Simulation summary

Crystal	Space group	System	Method	Remark	Energy of substitution [eV]
TiMo$_{3}$C$_{2}$N$_{2}$	P3m1, no. 156	carbon-site phosphorus (next to 3 Mo and 3 Ti), 1 in 8	HSE06 hybrid DFT	doubtful: it includes the strain energy of another functional's geometry	0.06
Co2FeAl	Fm-3m	Li substituting for Fe, 1 in 8	DFT (PBEsol)	-	0.71
2H-tin disulfide	P$\bar{3}$m1, no. 164	tin-site nickel, 1 in 9	r2SCAN+rVV10	-	1.19
Nb6CN2	P312	As substituting for N (site 2 of 2), 1 in 6	r2SCAN+rVV10	doubtful: it includes the strain energy of another functional's geometry	4.52
ruthenium trioxide	P6$_{3}$22, no. 182	oxygen-site chlorine, 1 in 18	DFT-LDA	doubtful: it includes the strain energy of another functional's geometry	1.13
Pd$_{6}$CuSn$_{2}$	P4$_{2}$/mnm, no. 136	palladium-site nickel (13-fold site), 1 in 24	MACE-MPA-0 (machine-learned potential)	-	0.67
rhombohedral perovskite BiAlO$_{3}$	-	bismuth-site calcium, 1 in 8	PET-OMat-S (machine-learned potential)	-	-3.60
titanium trisulfide	P2$_{1}$/m, no. 11	sulfur-site aluminum (site 2 of 3), 1 in 24	r2SCAN+D3(BJ)	-	0.61
A15 Ta$_{3}$Sn	-	tin-site iridium, 1 in 8	PET-OMat-S (machine-learned potential)	-	-1.44
LaSc$_{3}$Zn$_{4}$	P4/mmm, no. 123	scandium-site magnesium (site 2 of 3), 1 in 12	HSE06 hybrid DFT	doubtful: it includes the strain energy of another functional's geometry	0.21
Au$_{6}$Sn$_{2}$Bi	C2/c, no. 15	bismuth-site manganese, 1 in 4	MACE-MPA-0 (machine-learned potential)	-	0.19
Ti$_{4}$Zn	I4/mmm, no. 139	titanium-site tantalum (next to 12 Ti), 1 in 20	PET-OMat-S (machine-learned potential)	-	0.21